1. YRhC2 (Amm2), -1% uniaxial strain along [010]: GGA-PBEsol softest optical mode frequency at q = 0 (negative if unstable) 156.2 cm-1
2. Ga3TeSe2 (Cm): rVV10 softest optical mode frequency at q = 0 (negative if unstable) 45.77 cm-1
3. Mg3NSb (Pm-3m), at 6 GPa: r²SCAN softest optical mode frequency at q = 0 (negative if unstable) 176.5 cm-1, directionally averaged lattice thermal conductivity κL at room temperature 12.10 W/mK, average lattice thermal conductivity of the isotopically pure crystal at room temperature 12.55 W/mK
4. CdSn3O4 (Pmm2), on the lattice of MgSn3O4: rVV10 softest optical mode frequency at q = 0 (negative if unstable) 63.48 cm-1
5. ScGa2N3 (Imm2): r²SCAN softest optical mode frequency at q = 0 (negative if unstable) 165.7 cm-1, directionally averaged lattice thermal conductivity κL at room temperature 65.21 W/mK, average lattice thermal conductivity of the isotopically pure crystal at room temperature 68.69 W/mK
6. TaPd2Ni (P4/mmm), -3.6% biaxial strain in the (001) plane: r²SCAN softest optical mode frequency at q = 0 (negative if unstable) 95.57 cm-1
7. L1₂-ordered Pt3Ag, +1.6% uniaxial strain along [001], other dimensions held: rVV10 softest optical mode frequency at q = 0 (negative if unstable) 107.5 cm-1
8. ZnBiAsSe (R3m), on the lattice of ZnInAsSe: PET-OMat-S (machine-learned potential) softest optical mode frequency at q = 0 (negative if unstable) 18.96 cm-1
9. Be2SeTe (I-42d): vdW-DF-cx softest optical mode frequency at q = 0 (negative if unstable) 107.8 cm-1
10. Co7Ag (Fm-3m), on the lattice of Co7Cu: MACE-MPA-0 (machine-learned potential) softest optical mode frequency at q = 0 (negative if unstable) 92.62 cm-1
11. In3AlP2As2 (P3m1), -4.5% uniaxial strain along [1-100]: HSE softest optical mode frequency at q = 0 (negative if unstable) 38.27 cm-1
12. MnGaP2O8 (C2), on the lattice of AlGaP2O8: r²SCAN softest optical mode frequency at q = 0 (negative if unstable) 52.69 cm-1
13. InZn4Al2 (C2/m): GGA-PBEsol softest optical mode frequency at q = 0 (negative if unstable) 49.05 cm-1, dimensionless electron–phonon coupling λel-ph 0.786, electronic mean free path ℓ at room temperature 7.728 nm
14. H3SBr (R3m), -3% uniaxial strain along [1-100]: HSE06+D3 softest optical mode frequency at q = 0 (negative if unstable) 110.8 cm-1
15. KBrF2 (P63/mmc): BLYP softest optical mode frequency at q = 0 (negative if unstable) 15.01 cm-1
16. KCaIrH6 (F-43m): HSE softest optical mode frequency at q = 0 (negative if unstable) 124.5 cm-1